First-principles data

NbSbO$_{4}$ (Pnna, No. 52) / DFT (r2SCAN) / effective electron mass in the a direction 1.6 m0 / effective mass of electrons along the crystallographic b axis 1.8 m0 / conduction-band effective mass along c 2.4 m0
SrAu2P4 (Fddd) / DFT (r2SCAN) / effective electron mass in the a direction 0.24 m0 / effective mass of electrons along the crystallographic b axis 0.41 m0 / conduction-band effective mass along c 0.76 m0
C$_{6}$H$_{22}$B$_{10}$Ge$_{2}$ (P2/c, No. 13) / r2SCAN+rVV10 / electron mass 2° off the c-axis 1.7 m0 / effective mass of electrons along the crystallographic b axis 2.6 m0 / m$_{n}$* at 2° to the bc-plane normal 8.0 m0
cadmium gallium chromium oxide (Cd$_{2}$Ga$_{3}$CrO$_{8}$) (R$\bar{3}$m, No. 166) / r2SCAN+U / electron effective mass in the ab plane 0.29 m0 / conduction-band effective mass along c 0.28 m0
PrFe(CN)$_{6}$·4H$_{2}$O (Cmcm, No. 63) / r2SCAN+rVV10 / effective electron mass in the a direction 2.8 m0 / effective mass of electrons along the crystallographic b axis 11 m0
barium vanadium fluoride (BaVF$_{7}$) (P2$_{1}$/m, No. 11) / DFT (r2SCAN) / electron mass 6° off the c-axis 20 m0
KRhSeS (R3m, No. 160) / DFT (r2SCAN) / electron effective mass in the ab plane 0.37 m0 / conduction-band effective mass along c 0.73 m0
barium bromide (BaBr$_{4}$) (P$\bar{1}$, No. 2) / r2SCAN+rVV10 / m$_{e}$* at 9° from [1$\bar{1}$$\bar{1}$] 0.95 m0 / electron mass 21° off the c-axis 13 m0 / m$_{e}$* at 21° from [110] 23 m0